Computed values

- Si₂₈B₆P₄O₇₅ model of BPSG with three B and two P for every 14 Si, reaction P-O + H2S → P-SH + H-O of one molecule with one P-O bond, at one 1.56 Å bond picked as typical, with the attacked P bonded to 4 O, and the leaving O to 1 P and 1 Si at an angle of 134° to the bond, before the molecule comes: r²SCAN+rVV10 (remark: the glass is a bond-switching model) partial charge of the attacked phosphorus from Bader analysis 3.76 e, Bader charge of the leaving oxygen -1.60 e
- phosphorus-doped oxide (PSG) with 1 P per 8 Si (Si₃₂P₄O₇₄ cell), reaction P=O + HCl → P(Cl)-OH of one molecule with one P=O bond, at one 1.45 Å bond picked as typical, with the attacked P bonded to O at 1.45, O at 1.57, O at 1.57 and O at 1.58 Å, and the double bond's O to 1 P, with the molecule beside it, before it reacts: r²SCAN+rVV10 (remark: the glass is a bond-switching model) partial charge of the attacked phosphorus from Bader analysis 3.78 e, Bader atomic charge of O in the double bond -1.45 e, QTAIM charge of the molecule's Cl atom -0.50 e, QTAIM charge of the transferred H atom 0.45 e